Crystal & Symmetry & Theory & Remark & Result \\
\hline
KNaNi2O4 & P21/c & r2SCAN+U & without scattering by spins & lattice thermal conductivity along a at 300 K by the Boltzmann equation in r2SCAN+U 5.19 W/(m K); lattice thermal conductivity along b at 300 K by the Boltzmann equation in r2SCAN+U 9.31 W/(m K); lattice thermal conductivity along c at 300 K by the Boltzmann equation in r2SCAN+U 11.39 W/(m K); lattice thermal conductivity in its best direction at 300 K by the Boltzmann equation in r2SCAN+U 11.40 W/(m K); mean lattice thermal conductivity with one isotope of each element at 300 K by the Boltzmann equation in r2SCAN+U 8.59 W/(m K) \\
orthorhombic LuCuO3 & Pnma & r2SCAN+U & - & lattice thermal conductivity along a at 300 K by the Boltzmann equation in r2SCAN+U 5.01 W/(m K); lattice thermal conductivity along b at 300 K by the Boltzmann equation in r2SCAN+U 10.16 W/(m K); lattice thermal conductivity along c at 300 K by the Boltzmann equation in r2SCAN+U 6.19 W/(m K); lattice thermal conductivity in its best direction at 300 K by the Boltzmann equation in r2SCAN+U 10.16 W/(m K); free path beyond which half of the heat is carried at 300 K by the Boltzmann equation in r2SCAN+U 31.4 nm; mean lattice thermal conductivity with one isotope of each element at 300 K by the Boltzmann equation in r2SCAN+U 7.17 W/(m K) \\
rhombohedral Ni5O8 & R-3m & r2SCAN+U & without scattering by spins & lattice thermal conductivity along a at 300 K by the Boltzmann equation in r2SCAN+U 38.62 W/(m K); lattice thermal conductivity along b at 300 K by the Boltzmann equation in r2SCAN+U 38.62 W/(m K); lattice thermal conductivity along c at 300 K by the Boltzmann equation in r2SCAN+U 12.83 W/(m K); lattice thermal conductivity in its best direction at 300 K by the Boltzmann equation in r2SCAN+U 38.62 W/(m K); mean lattice thermal conductivity with one isotope of each element at 300 K by the Boltzmann equation in r2SCAN+U 31.13 W/(m K) \\
triclinic V2Te2O7F2 & P-1 & r2SCAN+U+rVV10 & without scattering by spins & lattice thermal conductivity along a at 300 K by the Boltzmann equation in r2SCAN+U 2.47 W/(m K); lattice thermal conductivity along b at 300 K by the Boltzmann equation in r2SCAN+U 1.17 W/(m K); lattice thermal conductivity along c at 300 K by the Boltzmann equation in r2SCAN+U 2.53 W/(m K); mean lattice thermal conductivity with one isotope of each element at 300 K by the Boltzmann equation in r2SCAN+U 2.03 W/(m K); lattice thermal conductivity in r2SCAN+U with dispersion forces at 300 K in the best direction 2.6 W/(m K) \\
rhombohedral La7Mo7O30 & R-3 & r2SCAN+U & without scattering by spins & lattice thermal conductivity along a at 300 K by the Boltzmann equation in r2SCAN+U 1.98 W/(m K); lattice thermal conductivity along b at 300 K by the Boltzmann equation in r2SCAN+U 1.98 W/(m K); lattice thermal conductivity along c at 300 K by the Boltzmann equation in r2SCAN+U 2.30 W/(m K); lattice thermal conductivity in its best direction at 300 K by the Boltzmann equation in r2SCAN+U 2.30 W/(m K); mean lattice thermal conductivity with one isotope of each element at 300 K by the Boltzmann equation in r2SCAN+U 2.09 W/(m K) \\
triclinic CaCo5O10 & P-1 & r2SCAN+U & without scattering by spins & lattice thermal conductivity along a at 300 K by the Boltzmann equation in r2SCAN+U 40.08 W/(m K); lattice thermal conductivity along b at 300 K by the Boltzmann equation in r2SCAN+U 37.37 W/(m K); lattice thermal conductivity along c at 300 K by the Boltzmann equation in r2SCAN+U 13.23 W/(m K); lattice thermal conductivity in its best direction at 300 K by the Boltzmann equation in r2SCAN+U 40.17 W/(m K); mean lattice thermal conductivity with one isotope of each element at 300 K by the Boltzmann equation in r2SCAN+U 27.41 W/(m K) \\
monoclinic Ni2FeF6 & P2_1/c & r2SCAN+U & without scattering by spins & lattice thermal conductivity along a at 300 K by the Boltzmann equation in r2SCAN+U 11.56 W/(m K); lattice thermal conductivity along b at 300 K by the Boltzmann equation in r2SCAN+U 8.98 W/(m K); lattice thermal conductivity along c at 300 K by the Boltzmann equation in r2SCAN+U 10.69 W/(m K); lattice thermal conductivity in its best direction at 300 K by the Boltzmann equation in r2SCAN+U 13.25 W/(m K); mean lattice thermal conductivity with one isotope of each element at 300 K by the Boltzmann equation in r2SCAN+U 10.53 W/(m K) \\
VF4 & Pmna & r2SCAN+U+rVV10 & without scattering by spins & lattice thermal conductivity along a at 300 K by the Boltzmann equation in r2SCAN+U 6.85 W/(m K); lattice thermal conductivity along b at 300 K by the Boltzmann equation in r2SCAN+U 1.31 W/(m K); lattice thermal conductivity along c at 300 K by the Boltzmann equation in r2SCAN+U 4.69 W/(m K); mean lattice thermal conductivity with one isotope of each element at 300 K by the Boltzmann equation in r2SCAN+U 4.28 W/(m K); lattice thermal conductivity in r2SCAN+U with dispersion forces at 300 K in the best direction 6.8 W/(m K) \\
MoBO3 & P63/m & r2SCAN+U & without scattering by spins & lattice thermal conductivity along a at 300 K by the Boltzmann equation in r2SCAN+U 22.85 W/(m K); lattice thermal conductivity along b at 300 K by the Boltzmann equation in r2SCAN+U 22.85 W/(m K); lattice thermal conductivity along c at 300 K by the Boltzmann equation in r2SCAN+U 37.54 W/(m K); lattice thermal conductivity in its best direction at 300 K by the Boltzmann equation in r2SCAN+U 37.54 W/(m K); mean lattice thermal conductivity with one isotope of each element at 300 K by the Boltzmann equation in r2SCAN+U 29.64 W/(m K) \\
rhombohedral Y3VO6 & R-3 & r2SCAN+U & without scattering by spins & lattice thermal conductivity along a at 300 K by the Boltzmann equation in r2SCAN+U 4.58 W/(m K); lattice thermal conductivity along b at 300 K by the Boltzmann equation in r2SCAN+U 4.58 W/(m K); lattice thermal conductivity along c at 300 K by the Boltzmann equation in r2SCAN+U 4.34 W/(m K); lattice thermal conductivity in its best direction at 300 K by the Boltzmann equation in r2SCAN+U 4.58 W/(m K); mean lattice thermal conductivity with one isotope of each element at 300 K by the Boltzmann equation in r2SCAN+U 4.50 W/(m K) \\
monoclinic tungsten dioxide & - & r2SCAN+U & without scattering by spins & lattice thermal conductivity along a at 300 K by the Boltzmann equation in r2SCAN+U 14.27 W/(m K); lattice thermal conductivity along b at 300 K by the Boltzmann equation in r2SCAN+U 25.39 W/(m K); lattice thermal conductivity along c at 300 K by the Boltzmann equation in r2SCAN+U 22.74 W/(m K); lattice thermal conductivity in its best direction at 300 K by the Boltzmann equation in r2SCAN+U 25.39 W/(m K); mean lattice thermal conductivity with one isotope of each element at 300 K by the Boltzmann equation in r2SCAN+U 21.59 W/(m K) \\
monoclinic NiPtO3 & C2/m & r2SCAN+U & without scattering by spins & lattice thermal conductivity along a at 300 K by the Boltzmann equation in r2SCAN+U 15.23 W/(m K); lattice thermal conductivity along b at 300 K by the Boltzmann equation in r2SCAN+U 15.38 W/(m K); lattice thermal conductivity along c at 300 K by the Boltzmann equation in r2SCAN+U 12.58 W/(m K); lattice thermal conductivity in its best direction at 300 K by the Boltzmann equation in r2SCAN+U 15.38 W/(m K); mean lattice thermal conductivity with one isotope of each element at 300 K by the Boltzmann equation in r2SCAN+U 14.31 W/(m K) \\
triclinic Y2Cu(SO4)2(TeO3)2 & P-1 & r2SCAN+U & without scattering by spins & lattice thermal conductivity along a at 300 K by the Boltzmann equation in r2SCAN+U 2.76 W/(m K); lattice thermal conductivity along b at 300 K by the Boltzmann equation in r2SCAN+U 1.79 W/(m K); lattice thermal conductivity along c at 300 K by the Boltzmann equation in r2SCAN+U 2.07 W/(m K); lattice thermal conductivity in its best direction at 300 K by the Boltzmann equation in r2SCAN+U 2.86 W/(m K); mean lattice thermal conductivity with one isotope of each element at 300 K by the Boltzmann equation in r2SCAN+U 2.32 W/(m K) \\
rhombohedral Sc3MoO6 & R-3 & r2SCAN+U & without scattering by spins & lattice thermal conductivity along a at 300 K by the Boltzmann equation in r2SCAN+U 12.33 W/(m K); lattice thermal conductivity along b at 300 K by the Boltzmann equation in r2SCAN+U 12.33 W/(m K); lattice thermal conductivity along c at 300 K by the Boltzmann equation in r2SCAN+U 12.95 W/(m K); lattice thermal conductivity in its best direction at 300 K by the Boltzmann equation in r2SCAN+U 12.95 W/(m K); mean lattice thermal conductivity with one isotope of each element at 300 K by the Boltzmann equation in r2SCAN+U 12.69 W/(m K) \\
monoclinic Cs3Cu5O4 & P2_1 & r2SCAN+U & - & lattice thermal conductivity along a at 300 K by the Boltzmann equation in r2SCAN+U 0.54 W/(m K); lattice thermal conductivity along b at 300 K by the Boltzmann equation in r2SCAN+U 0.47 W/(m K); lattice thermal conductivity along c at 300 K by the Boltzmann equation in r2SCAN+U 0.37 W/(m K); lattice thermal conductivity in its best direction at 300 K by the Boltzmann equation in r2SCAN+U 0.54 W/(m K); free path beyond which half of the heat is carried at 300 K by the Boltzmann equation in r2SCAN+U 8.5 nm; mean lattice thermal conductivity with one isotope of each element at 300 K by the Boltzmann equation in r2SCAN+U 0.45 W/(m K) \\
tetragonal ZrWO4 & I4_1/amd & r2SCAN+U & without scattering by spins & lattice thermal conductivity along a at 300 K by the Boltzmann equation in r2SCAN+U 14.37 W/(m K); lattice thermal conductivity along b at 300 K by the Boltzmann equation in r2SCAN+U 14.37 W/(m K); lattice thermal conductivity along c at 300 K by the Boltzmann equation in r2SCAN+U 14.70 W/(m K); lattice thermal conductivity in its best direction at 300 K by the Boltzmann equation in r2SCAN+U 14.70 W/(m K); mean lattice thermal conductivity with one isotope of each element at 300 K by the Boltzmann equation in r2SCAN+U 14.55 W/(m K) \\
orthorhombic Sr(VO)2(PO4)2 & Fdd2 & r2SCAN+U & without scattering by spins & lattice thermal conductivity along a at 300 K by the Boltzmann equation in r2SCAN+U 3.86 W/(m K); lattice thermal conductivity along b at 300 K by the Boltzmann equation in r2SCAN+U 3.59 W/(m K); lattice thermal conductivity along c at 300 K by the Boltzmann equation in r2SCAN+U 5.51 W/(m K); lattice thermal conductivity in its best direction at 300 K by the Boltzmann equation in r2SCAN+U 5.51 W/(m K); mean lattice thermal conductivity with one isotope of each element at 300 K by the Boltzmann equation in r2SCAN+U 4.33 W/(m K) \\